First-principles data

LaGe3 (space group R-3m)
functional: DFT-PBEsol
density of states within about 0.4 eV of the Fermi level: 0.423 states/eV per atom

tetragonal YGaAl2 (space group P4/mmm)
functional: DFT (r2SCAN)
density of states within about 0.4 eV of the Fermi level: 0.322 states/eV per atom

Sr2MgGa3Al4 (space group C222)
functional: hybrid DFT (HSE06)
density of states within about 0.4 eV of the Fermi level: 0.218 states/eV per atom

monoclinic AsP (space group P21/m), substitutional Pb on the As site (Pb(As)), substituted fraction x = 1/16
functional: HSE06+D3(BJ)
density of states within about 0.4 eV of the Fermi level: 0.086 states/eV per atom

tetragonal W3Mo4 (space group I4/mmm), neutral Mo monovacancy (V(Mo)) (site 2 of 2), 35-site supercell
functional: hybrid DFT (HSE06)
density of states within about 0.4 eV of the Fermi level: 0.430 states/eV per atom

triclinic La6As3TeSe2 (space group P-1)
functional: BEEF-vdW
density of states within about 0.4 eV of the Fermi level: 0.507 states/eV per atom

trigonal K3ScTa2O9 (space group P-3m1), substitutional W on the Ta site (W(Ta)), substituted fraction x = 1/6
functional: hybrid DFT (HSE06)
density of states within about 0.4 eV of the Fermi level: 0.411 states/eV per atom

tetragonal Ta3Os (space group P4/mmm)
functional: DFT (LDA)
density of states within about 0.4 eV of the Fermi level: 0.514 states/eV per atom

monoclinic Ti3C2N (space group C2/m)
functional: r2SCAN+D3(BJ)-ATM+SOC
density of states within about 0.4 eV of the Fermi level: 0.252 states/eV per atom

TaNbCo2Cu2 (space group Cm), neutral Co-on-Nb antisite (next to 3 Co, 9 Cu, 1 Nb and 3 Ta), 36-atom cell
functional: HSE12s
density of states within about 0.4 eV of the Fermi level: 0.618 states/eV per atom

MgTi2O4 (space group R3m), Se substituting for O (site 4 of 4), 1 in 16
functional: BEEF-vdW
density of states within about 0.4 eV of the Fermi level: 0.488 states/eV per atom

cubic ZrPdCuIn (space group F-43m)
functional: DFT (r2SCAN)
density of states within about 0.4 eV of the Fermi level: 0.403 states/eV per atom